Calculated properties

r2SCAN+rVV10 run on Pb₆BiSb₂I₃ (C2/m) finished: EF-referenced center of mass of the occupied Bi 6p partial DOS = -2.52 eV, number of 5s electrons per antimony atom in filled states = 1.6, EF-referenced center of mass of the occupied Sb 5s partial DOS = -9.47 eV, number of 5p electrons per antimony atom in filled states = 3.6, EF-referenced center of mass of the occupied Sb 5p partial DOS = -2.76 eV, number of 5p electrons per iodine atom in filled states = 5.2
r2SCAN run on Li₄CuPu₃Se₈ (C2/m) finished: EF-referenced center of mass of the occupied Se 4p partial DOS = -2.56 eV
r2SCAN+rVV10 run on Pr₃TiSb₅ (P6₃/mcm) finished: EF-referenced center of mass of the occupied Sb 5p partial DOS = -2.64 eV
r2SCAN run on Y₈NiSe₄S₃ (R3̄m) finished: EF-referenced center of mass of the occupied S 3p partial DOS = -5.39 eV
r2SCAN+rVV10 run on Y₂SnP (R3̄m) finished: EF-referenced center of mass of the occupied P 3p partial DOS = -2.98 eV
r2SCAN run on La₄PtS₇ (C2/m) finished: EF-referenced center of mass of the occupied S 3p partial DOS = -2.24 eV
r2SCAN+rVV10 run on Ca₂SnAs₂ (P4/mbm) finished: EF-referenced center of mass of the occupied As 4p partial DOS = -2.05 eV
r2SCAN run on Y3GeC (Pnma) finished: EF-referenced center of mass of the occupied C 2p partial DOS = -2.03 eV
r2SCAN+rVV10 run on BaYbPBr (R3m) finished: EF-referenced center of mass of the occupied P 3p partial DOS = -2.22 eV, number of 4p electrons per bromine atom in filled states = 5.5, EF-referenced center of mass of the occupied Br 4p partial DOS = -5.88 eV
r2SCAN+rVV10 run on CrSnSe4 (C2/m) finished: EF-referenced center of mass of the occupied Se 4p partial DOS = -2.32 eV
r2SCAN+rVV10 run on NaLi₂PuBi₂ (P3̄m1) finished: EF-referenced center of mass of the occupied Bi 6p partial DOS = -2.07 eV
r2SCAN run on TiAlSb (I4/mmm) finished: EF-referenced center of mass of the occupied Sb 5p partial DOS = -4.16 eV
r2SCAN+rVV10 run on Rb₂U₂TiSe₆ (C2/m) finished: EF-referenced center of mass of the occupied Ti 3d partial DOS = -2.12 eV, number of 4p electrons per selenium atom in filled states = 4.6, EF-referenced center of mass of the occupied Se 4p partial DOS = -3.18 eV
r2SCAN+rVV10 run on EuCd₂Sb₂ (P3̄m1) finished: EF-referenced center of mass of the occupied Sb 5s partial DOS = -10.04 eV, number of 5p electrons per antimony atom in filled states = 4.3, EF-referenced center of mass of the occupied Sb 5p partial DOS = -3.01 eV
r2SCAN+rVV10 run on La₄SnPTe₂ (P2/m) finished: EF-referenced center of mass of the occupied Sn 5p partial DOS = -1.28 eV, number of 3p electrons per phosphorus atom in filled states = 3.9, EF-referenced center of mass of the occupied P 3p partial DOS = -2.52 eV, number of 5s electrons per tellurium atom in filled states = 1.6, EF-referenced center of mass of the occupied Te 5s partial DOS = -11.81 eV, number of 5p electrons per tellurium atom in filled states = 4.4
r2SCAN run on HfAsSe (Immm) finished: EF-referenced center of mass of the occupied Se 4p partial DOS = -3.25 eV
r2SCAN run on LaScMn₂Si₂C (Cm) finished: EF-referenced center of mass of the occupied Mn 3d partial DOS = -2.77 eV, number of 3p electrons per silicon atom in filled states = 3.2, EF-referenced center of mass of the occupied Si 3p partial DOS = -3.05 eV, number of 2p electrons per carbon atom in filled states = 3.4, EF-referenced center of mass of the occupied C 2p partial DOS = -3.13 eV
r2SCAN run on Ca₂MnGaSe₅ (Cmc2₁) finished: EF-referenced center of mass of the occupied Se 4p partial DOS = -2.65 eV
r2SCAN+rVV10 run on CaBiAuSe₃ (P2₁/m) finished: EF-referenced center of mass of the occupied Se 4p partial DOS = -2.84 eV
r2SCAN+rVV10 run on BiHfSe (P3m1) finished: EF-referenced center of mass of the occupied Se 4p partial DOS = -3.70 eV
r2SCAN+rVV10 run on SrEu₂SbI₃ (P4/mmm) finished: EF-referenced center of mass of the occupied Sb 5p partial DOS = -1.90 eV, number of 5p electrons per iodine atom in filled states = 5.4, EF-referenced center of mass of the occupied I 5p partial DOS = -4.56 eV
r2SCAN+rVV10 run on BaCuNpSe₄ (P2₁/m) finished: EF-referenced center of mass of the occupied Np 5f partial DOS = -1.17 eV, number of 4p electrons per selenium atom in filled states = 4.7, EF-referenced center of mass of the occupied Se 4p partial DOS = -2.84 eV
r2SCAN run on Hg₄InBr (P1̄) finished: EF-referenced center of mass of the occupied Br 4p partial DOS = -3.57 eV
r2SCAN run on Hf4GaC2Bi (P-6m2) finished: EF-referenced center of mass of the occupied C 2p partial DOS = -3.87 eV, number of 6s electrons per bismuth atom in filled states = 1.7, EF-referenced center of mass of the occupied Bi 6s partial DOS = -11.97 eV, number of 6p electrons per bismuth atom in filled states = 3.4, EF-referenced center of mass of the occupied Bi 6p partial DOS = -4.02 eV